DFT results

Crystal; Space group; Theory; Effective paramagnetic moment μ_eff of the isolated f-electron ion at 300 K [μ_B]
Cd6 Nd1; No. 123; the free ion's multiplets; 3.7